Computed values

| compound | space group | case | theory | result |
|---|---|---|---|---|
| MoTeSe | R3m | - | optB88-vdW | elastic constant C33 44.58 GPa; elastic constant C44 12.97 GPa; highest zone-centre vibration of the computed cell 301.7 cm⁻¹; Poisson's ratio (Hill average) 0.248 |
| bulk Janus 3R-MoSSe | - | - | DFT (LDA) | elastic constant C33 54.95 GPa; elastic constant C44 20.55 GPa; Poisson's ratio (Hill average) 0.223 |
| NbMo3 | P4/mmm | - | optB88-vdW | elastic constant C33 421.9 GPa; elastic constant C44 83.63 GPa; highest zone-centre vibration of the computed cell 249.9 cm⁻¹ |
| ordered Mg0.25Zn0.25Cd0.5O | P-4m2 | 1/1 superlattice | WC | elastic constant C33 131.8 GPa; elastic constant C44 33.74 GPa; Poisson's ratio (Hill average) 0.412; longitudinal speed of sound in a polycrystal 5.099 km/s; transverse speed of sound in a polycrystal 1.976 km/s; elastic Debye temperature 276.8 K |
| ordered W0.5Mo0.5SeS | P-6m2 | 2/2 superlattice | GFN1-xTB (tight binding) | elastic constant C33 78.31 GPa; elastic constant C44 9.31 GPa; highest zone-centre vibration of the computed cell 436.2 cm⁻¹; Poisson's ratio (Hill average) 0.267 |